CoNi3Pd (R3m) by LDA -> density of states N(E) averaged over approximately EF ± 0.2 eV 1.386 states/eV per atom, spin polarisation near the Fermi level -72.50 %, highest spin magnetic moment among all atomic sites 1.669 μB
Rh3Ru (I4/mmm), (100) surface plane, 7.5 Å thick film by r2SCAN+rVV10 -> density of states N(E) averaged over approximately EF ± 0.2 eV 1.727 states/eV per atom